Calculated properties

compound	symmetry	system	theory	remark	result
Mg3BN3 (magnesium boronitride)	P4/mmm	(110)-oriented surface, 10.9 Å thick	SCAN+rVV10	-	electron affinity 3.06 eV
Pt4HfS2Se8	P-3m1	neutral Se vacancy (VSe) (site 4 of 4), supercell of 45 atoms	PBE0	-	computed widest gap near the Fermi level 0.672 eV; computed gap between filled and empty levels 0.672 eV
Sc4As3S	Cmmm	-	rMS-RPBEl	-	density of states within about 0.4 eV of the Fermi level 0.252 states/eV per atom
Pt5Al3	Pbam	Ni substituting for Pt (next to 5 Al and 7 Pt), 1 in 20	PET-OMat-S (machine-learned potential)	-	substitution energy 0.39 eV
Al3ZnBa	I4mm	neutral Al interstitial (Al_i), 45-atom simulation cell, with respect to the elemental phases	rev-vdW-DF2	doubtful: it includes the strain energy of another functional's geometry	formation energy 1.56 eV
Sc2In3AlN6	P2/m	Pb substituting for In (site 1 of 2), 1 in 6	HSE06	-	computed gap between filled and empty levels 0.000 eV
Pt3Ge2Si2	C2/m	(001)-oriented surface, 14.9 Å thick	HLE17	-	density of states within about 0.2 eV of the Fermi level 0.400 states/eV per atom
Bi3Au3Ba	P63/m	(0001)-oriented surface, 7.2 Å thick	HSE06	-	electron affinity 3.64 eV